{"formula": "Tl2InCr2NbSe8", "sg": "C2/m", "xc": "r²SCAN", "atomic volume [Å3/atom]": 27.5}
{"formula": "Cd2TeSe", "sg": "P-4m2", "xc": "HSE06+D3", "calculated E_gap [eV]": 1.42}
{"formula": "NaMo3Se3", "sg": "P63/mmc", "xc": "r2SCAN+rVV10", "total magnetic moment per atom [μB per atom]": 0.00}
{"formula": "CaPd4Al", "sg": "P4/mmm", "case": "(110) surface", "xc": "r²SCAN", "surface formation energy [J m⁻²]": 1.41}